Be on Sn's site in free-standing monolayer 1T-SnS2
functional: rev-vdW-DF2
remark: such values missed their lab check
transition level above valence band (0/-2): 1.79 eV
transition level below conduction band (0/-2): -0.31 eV
transition level relative to the vacuum level (0/-2): -5.15 eV

InGaZnO4 (P2/m, No. 10), Ga-site vanadium, ordered cations, spin moment of 1 μB in the +1 charge state and 2 μB in the 0 charge state
functional: r2SCAN meta-GGA
remark: one charge would lose its carrier to a band; this method missed its lab check
transition level above valence band (+1/0): 1.92 eV
transition level below conduction band (+1/0): -0.13 eV

interstitial Ca in a-C:H (36 at.% H), mean over the most stable site of each cell
functional: HSE06 on r2SCAN geometries
remark: not checked against measurements; the glass is a bond-switching model; charge or spin leaves the guest in some cells; an electronic state is unsure
transition level above valence band (+1/0): 1.93 eV

zinc blende Ge0.5Si0.5 (F-43m, No. 216), Be(Si)
functional: HSE06 hybrid DFT
remark: may be too deep
transition level above valence band (-1/-2): 0.44 eV
transition level below conduction band (-1/-2): 0.66 eV

adatom of W on free-standing monolayer WS2 (2H) under 2% biaxial compression
functional: r2SCAN+rVV10
remark: the same atoms are lower as another defect; such values missed their lab check
transition level above valence band (+1/0): 0.57 eV
transition level below conduction band (+1/0): 1.54 eV
transition level relative to the vacuum level (+1/0): -5.30 eV
transition level above valence band (0/-1): 2.16 eV
transition level below conduction band (0/-1): -0.05 eV
transition level relative to the vacuum level (0/-1): -3.71 eV

O_i defect in amorphous In-Ga-Zn oxide, cation ratio In:Ga:Zn = 3:1:2, averaged over sites
functional: HSE06 hybrid DFT
remark: a learned potential made the glass; not checked against measurements, and a related check on crystals missed
transition level above valence band (0/-2): 1.49 eV

Fe substitutional at the W site of freestanding single-layer 2H-WSe2
functional: HSE06 hybrid DFT
remark: such values missed their lab check
transition level above valence band (0/-1): 1.25 eV
transition level below conduction band (0/-1): 0.83 eV
transition level relative to the vacuum level (0/-1): -4.23 eV
transition level above valence band (-1/-2): 2.14 eV
transition level below conduction band (-1/-2): -0.06 eV
transition level relative to the vacuum level (-1/-2): -3.34 eV

baddeleyite-type HfO2, Co(Hf), total spin moment of 4 μB in the -1 charge state and 3 μB in the -2 charge state
functional: DD-r2SCAN
transition level above valence band (-1/-2): 2.54 eV
transition level below conduction band (-1/-2): 4.04 eV

V_S–V_S (adjacent, opposite faces) in free-standing 1T-HfS2 monolayer
functional: rev-vdW-DF2
remark: a shallow level, mostly set by the cell's size; depends on the cell's size; such values missed their lab check
transition level above valence band (+2/+1): 0.65 eV
transition level below conduction band (+2/+1): 0.57 eV
transition level relative to the vacuum level (+2/+1): -5.87 eV
transition level above valence band (+1/0): 1.00 eV
transition level below conduction band (+1/0): 0.22 eV
transition level relative to the vacuum level (+1/0): -5.51 eV

wurtzite AlN (P6_3mc, No. 186), Hf(Al)
functional: DD-RSH-CAM
remark: spin-orbit coupling matters here, and is left out; less sure for a partly filled d or f shell; a lower state may be missing; a charge may not be stable; this method missed its lab check
transition level above valence band (0/-1): 6.21 eV
transition level below conduction band (0/-1): 0.18 eV

Cu atom inserted into amorphous Na2Si2O5, mean over the most stable site of each cell
functional: PBEsol on r2SCAN geometries
remark: not checked against measurements; a learned potential made the glass
transition level above valence band (+2/+1): 0.49 eV
transition level above valence band (+1/-1): 3.08 eV

α-Al2O3, N(O), lowest-energy structure taken separately for each charge
functional: HSE06 hybrid DFT
remark: not checked against measurements
transition level above valence band (0/-1): 2.94 eV
pressure coefficient of the transition level's height above the valence band (0/-1): 6 meV/GPa
pressure coefficient of the transition level's depth below the conduction band (0/-1): 46 meV/GPa

YAl3N4 (Cm, No. 8), Cu(Y), chemically ordered alloy
functional: DD-RSH-CAM
remark: less sure for a partly filled d or f shell; this method missed its lab check
transition level above valence band (+2/0): 1.23 eV
transition level below conduction band (+2/0): 3.04 eV
transition level above valence band (0/-1): 1.64 eV
transition level below conduction band (0/-1): 2.63 eV

zinc blende GaAs (F-43m, No. 216), W(i)
functional: HSE06 hybrid DFT
remark: a lower state may be missing; spin-orbit coupling matters here, and is left out; less sure for a partly filled d or f shell; a charge may not be stable; this method missed its lab check
transition level above valence band (+3/+2): 0.03 eV
transition level below conduction band (+3/+2): 1.33 eV

K adatom on free-standing monolayer InSe
functional: dielectric-dependent range-separated hybrid r2SCAN
remark: a shallow level, mostly set by the cell's size; depends on the cell's size; such values missed their lab check
transition level above valence band (+1/0): 2.46 eV
transition level below conduction band (+1/0): 0.72 eV
transition level relative to the vacuum level (+1/0): -4.49 eV

alpha-quartz SiO2 (P3221), As on O's site, net spin 1 μB at charge 0 and 0 μB at charge -1
functional: HISS
remark: a lower state was found; this method missed its lab check
transition level above valence band (0/-1): 5.93 eV
transition level below conduction band (0/-1): 3.05 eV